{"formula": "a shorted capacitor of polar (Pca21) Hf0.5Zr0.5O2 (001) between N-ended TiN(111) electrodes", "case": "8 cation planes thick, ordered alloy, rock-salt TiN strained to fit the film, abrupt single-domain model, polarization counted from cubic fluorite, with 1/2 O added for each outermost cation at its top interface, polarized toward the top interface", "xc": "r²SCAN+rVV10", "remark": "not checked against measurements; an electrode reconstructed", "P⊥(mid-film)/P⊥(bulk) [%]": 106}